r2SCAN meta-GGA predicts that Gd10Si8O3 (P6/mmm) has a states at the Fermi level of 0.28 per eV per atom.
r2SCAN meta-GGA gives the 193Ir Mössbauer spectrum of La8RhIr5 (I-4) a mean isomer shift against Ir metal of 2.93 mm/s.
r2SCAN meta-GGA predicts that Cr2MnGeN (Pmm2) (remark: metallic, and in good metals electrons carry most of the heat) has a bulk over shear modulus of 2.24, a longitudinal sound speed of 5.24 km/s, a transverse sound speed of 2.77 km/s, a mean sound speed of 3.10 km/s, a Debye temperature of 395 K and a minimum lattice thermal conductivity of 1.1 W/(m K).
r2SCAN meta-GGA gives Ta5Ga13 (Cmmm) an absorption of a small sphere in water (400 to 700 nm) of 6.5 μm²/μm³ and an absorption of a small sphere in water (700 to 1350 nm) of 3.5 μm²/μm³.
r2SCAN+rVV10 predicts that CsIrS3U (Cmcm) has a volume of 25 Å³/atom.
r2SCAN+rVV10 predicts that AsGeLa$_2$ (Cmcm) has an interband ε2 (0.5 eV) of 17, an interband ε2 (0.75 eV) of 14, an interband ε2 (1 eV) of 17, an interband ε2 (1.25 eV) of 13, an interband ε2 (1.5 eV) of 8.9 and an interband ε2 (2 eV) of 11.
r2SCAN+U predicts that Bi$_2$CuO$_6$Ti (P2$_1$/c) has a mean Bader basin volume (Bi) of 16.7 Å³, a mean Bader basin volume (Cu) of 9.2 Å³, a mean Bader basin volume (Ti) of 6.8 Å³ and a mean Bader basin volume (O) of 12.2 Å³.
r2SCAN meta-GGA predicts that Ni2In-type CoMnSi (P6$_3$/mmc) has a field gradient Vzz (Mn) of -2.58 ×10²¹ V/m², a field gradient's asymmetry (Mn) of 0.00, a quadrupole coupling size (Mn) of 20.6 MHz, a highest NQR line (Mn) of 6.17 MHz, a field gradient Vzz (Co) of 6.58 ×10²¹ V/m² and a field gradient's asymmetry (Co) of 0.00.